First-principles data

When Zn2SnO4 (P4122) with Hf replacing 6.25% of the Zn atoms, i.e. 1.5×10²¹ Hf atoms per cm³ (r2SCAN cell dimensions of the dopant-free crystal, periodic neutral dopants on 6-coordinate sites with O ligands, local point group 2, spin-orbit effects excluded) is calculated with TASK on r2SCAN geometries (remark: not checked against measurements; another form is close in energy, and other methods may prefer it), the E_F − E_C (rigid-band approximation, undoped host at the same electron concentration) is 1.801 eV and the DOS(E_F) of the pristine host under equivalent rigid-band electron doping is 3.8e+21 per eV per cm³.
We ran TASK on r2SCAN geometries on the P6₃mc phase of ZnO with 1.39% of its oxygen atoms replaced by hydrogen (5.9×10²⁰ cm⁻³) (periodic charge-neutral doping, pristine r2SCAN lattice constants, SOC not included) (remark: not checked against measurements) and found that its E_F − E_C (rigid-band approximation, undoped host at the same electron concentration) is 0.789 eV and its DOS(E_F) of the pristine host under equivalent rigid-band electron doping is 1.4e+21 per eV per cm³.
When P-4m2 InAlP2 doped with 1.4×10²¹ cm⁻³ Si (12.5% of the Al sites) (ordered alloy phase, periodic dopants in the neutral charge state, undoped r2SCAN lattice vectors, spin-orbit effects omitted) is calculated with TASK on r2SCAN geometries (remark: not checked against measurements), the E_F − E_C (rigid-band approximation, undoped host at the same electron concentration) is 0.275 eV and the DOS(E_F) of the pristine host under equivalent rigid-band electron doping is 6.9e+21 per eV per cm³.
When heavily doped CdTe (F-43m) with 3.12% substitution of Te by I ([I] = 4.5×10²⁰ cm⁻³) (regular array of uncharged dopant atoms, r2SCAN+rVV10-optimized cell of the undoped host, spin-orbit effects omitted) is calculated with TASK on r2SCAN geometries (remark: not checked against measurements), the E_F − E_C (rigid-band approximation, undoped host at the same electron concentration) is 0.881 eV and the DOS(E_F) of the pristine host under equivalent rigid-band electron doping is 1.6e+21 per eV per cm³.
We ran HSE06 on r2SCAN geometries on heavily doped ZnSe (F-43m) with 3.12% substitution of Zn by Al ([Al] = 6.9×10²⁰ cm⁻³) (periodic charge-neutral doping, pristine r2SCAN lattice constants, SOC not included) (remark: not checked against measurements; the sampled k-points may miss some valleys) and found that its penetration of the Fermi level into the conduction band of the impurity-free host with as many electrons in a uniform positive background is 1.217 eV.
When heavily doped CdTe (F-43m) with 3.12% substitution of Cd by Al ([Al] = 4.5×10²⁰ cm⁻³) (regular array of uncharged dopant atoms, r2SCAN+rVV10-optimized cell of the undoped host, spin-orbit effects omitted) is calculated with TASK on r2SCAN geometries (remark: not checked against measurements; the sampled k-points may miss some valleys), the Fermi level position above the CBM is 0.872 eV.
We ran TASK on r2SCAN geometries on Zn2SnO4 (P4122) with Ti replacing 12.5% of the Zn atoms, i.e. 3.1×10²¹ Ti atoms per cm³ (neutral dopants periodically arranged on sites with 6-fold oxygen coordination, undoped lattice constants from r2SCAN, SOC omitted) (remark: not checked against measurements; the band is ill-defined, so it's taken as rigid; the Fermi level is uncertain; dopant states pin the Fermi level, so the carrier count is an estimate) and found that its Fermi level position above the CBM is 1.521 eV.
When GaAlAs2 (P-4m2) with Si on 3.12% of the Al sites (3.4×10²⁰ cm⁻³) (ordered alloy, periodic array of neutral dopants, at the undoped r2SCAN lattice, no spin-orbit coupling) is calculated with DFT-r2SCAN (remark: not checked against measurements; the sampled k-points may miss some valleys), the Fermi level position above the CBM is 0.349 eV.
When the P6₃mc phase of ZnO with 1.39% of its zinc atoms replaced by arsenic (5.9×10²⁰ cm⁻³) (neutral dopant array, unrelaxed cell (undoped r2SCAN lattice), site symmetry m, SOC off) is calculated with LAK on r2SCAN geometries (remark: not checked against measurements; another form is close in energy, and other methods may prefer it), the Fermi level position above the CBM is 0.732 eV.
When heavily doped AlAs (F-43m) with 1.56% substitution of As by Se ([Se] = 3.4×10²⁰ cm⁻³) (periodic charge-neutral doping, pristine r2SCAN lattice constants, SOC not included) is calculated with DFT-r2SCAN (remark: not checked against measurements), the E_F − E_C (rigid-band approximation, undoped host at the same electron concentration) is 0.218 eV and the DOS(E_F) of the pristine host under equivalent rigid-band electron doping is 2.6e+21 per eV per cm³.
When P-4m2 GaAlAs2 doped with 1.4×10²¹ cm⁻³ Te (6.25% of the As sites) (ordered alloy phase, periodic dopants in the neutral charge state, undoped r2SCAN lattice vectors, spin-orbit effects omitted) is calculated with TASK on r2SCAN geometries (remark: not checked against measurements), the E_F − E_C (rigid-band approximation, undoped host at the same electron concentration) is 0.586 eV and the DOS(E_F) of the pristine host under equivalent rigid-band electron doping is 6.9e+21 per eV per cm³.
When 2H-CdSe (P6₃mc) doped with Cl at 6.25% of the Se sites (1.1×10²¹ Cl per cm³) (regular array of uncharged dopant atoms, r2SCAN+rVV10-optimized cell of the undoped host, spin-orbit effects omitted) is calculated with LAK on r2SCAN geometries (remark: not checked against measurements), the penetration of the Fermi level into the conduction band of the impurity-free host with as many electrons in a uniform positive background is 1.422 eV.